DFT results

## CdInAsS (101̄1) [R3m], Cd-terminated, with As beneath and, on the other side, S-terminated, with In beneath
r2SCAN+rVV10 results
γ_avg: 0.84 J m⁻²
azimuthally averaged mean surface stress (tensile > 0): -0.1 N/m

## C3H6MnN4O4 [Pca21], (110) surface, ending in H over H3O, from the bulk band edges
r2SCAN+rVV10 results
electron affinity (EA): 2.58 eV

## BaYCuTe₃ [Cmcm], antisite Ba on the Y sublattice (BaY)
r2SCAN+rVV10 with HSE06 band edges results
(0/−) level relative to the valence band maximum: 0.02 eV
(0/−) level's depth below the conduction band minimum: 1.14 eV

## zincblende GaP [F4̄3m], complex of a Te-for-P substitution and a S-for-P substitution (TeP–SP)
r²SCAN results
E_rel (lowest found at r = 5.45 Å, q = +2, zero at the nearest pair): -0.08 eV

## CdSnAsP (101̄1) [R3m], terminated by a half layer of As, with Cd beneath
r2SCAN+rVV10 results
work function: 5.13 eV

## BaP₁₀ (010) [Cmc2₁], BaP-terminated, with 2 P beneath, from the bulk band edges
r²SCAN results
electron affinity (EA): 2.82 eV

## Sm₅Ir₂ (100) [C2/c], Sm-terminated, with Ir beneath
r²SCAN results
surface energy: 0.99 J m⁻²

## bixbyite Sc₂O₃, missing O atom (VO)
r2SCAN with HSE06 band edges results
(−/2−) level relative to the valence band maximum: 5.55 eV
(−/2−) level's depth below the conduction band minimum: 0.14 eV

## La6MnGe2S14 [P3], neutral La vacancy, site 3d at 0.36 0.23 0.51, La-rich
r²SCAN results
defect formation enthalpy ΔHf: 8.03 eV

## Ba₈PdO₂ (001) [C2/m], O-terminated, with Ba beneath
r2SCAN+rVV10 results
surface energy: 0.37 J m⁻²

## Ge(SO₃)₂ [P2₁/c], missing O atom (VO), site 4e at 0.28 0.17 0.97
DD-RSH-CAM results
(−/2−) level relative to the valence band maximum: 5.60 eV
(−/2−) level's depth below the conduction band minimum: 1.67 eV

## YAuSn (0001) [P6₃mc], terminated by a half layer of Y, with Sn beneath
r²SCAN results
work function: 2.79 eV

## Sc(NO₃)₃ [P2₁/c]
r2SCAN+rVV10 results
exfoliation energy (E_exf): 16.9 meV/Å^2
energy per atom required to isolate a layer from the bulk: 18 meV per atom
monolayer IP: 8.85 eV
electron affinity of an isolated layer: 5.17 eV
monolayer thickness t (top to bottom atomic plane): 10.11 angstrom

## Ca₉Sn₃O₂ (011̄2) [P3̄m1], terminated by a half layer of Ca, with Ca₃Sn₃O₂ beneath
r²SCAN results
scalar surface stress ½ Tr f (positive if tensile): 0.5 N/m

## Ni(O₂)₂F₂ (110) [Pca2₁], O-terminated, with O and O beneath
r2SCAN+rVV10 results
surface energy: 0.09 J m⁻²

## Ti₂V₃C₄ (101) [C2/m], V-terminated, with Ti₂VC₄ beneath
r²SCAN results
scalar surface stress ½ Tr f (positive if tensile): 3.6 N/m

## HfVSi (100) [P4/nmm], HfVSi-terminated, with HfVSi beneath
r²SCAN results
work function: 4.14 eV

## YSn₂ [Cmcm], neutral missing Y atom (VY), Y-rich
r²SCAN results
defect formation enthalpy ΔHf: 3.58 eV

## Cu2GaSe2S [Cc], (110) surface, ending in Cu over S
r²SCAN results
work function: 5.07 eV

## Ca2ZrO4 [Pbam], interstitial O
r2SCAN with HSE06 band edges results
remark: further charges may be stable
(+/0) level relative to the valence band maximum: 1.03 eV
(+/0) level's depth below the conduction band minimum: 4.43 eV
(0/−) level relative to the valence band maximum: 2.22 eV
(0/−) level's depth below the conduction band minimum: 3.25 eV
(−/2−) level relative to the valence band maximum: 2.26 eV
(−/2−) level's depth below the conduction band minimum: 3.20 eV

## Ta₃SiC₂ (101̄0) [P6₃/mmc], terminated by 0.5 Si (out of TaSi), with Ta (out of TaC), C (out of TaC), TaSi₀.₅ (out of TaSi) and TaC beneath
r²SCAN results
work function: 3.88 eV

## Mn₀.₂₅Ni₀.₇₅MoO₄ [P2/c], random substitutional alloy
HSE results
calculated energy gap: 2.37 eV

## Fe₅Si₂B [I4/mcm], neutral missing B atom (VB), B-rich
r²SCAN results
defect formation enthalpy ΔHf: 1.28 eV

## Ba₂AgF₈ (112) [Immm], F-terminated, with Ba beneath, from the bulk band edges
HSE results
electron affinity (EA): 5.58 eV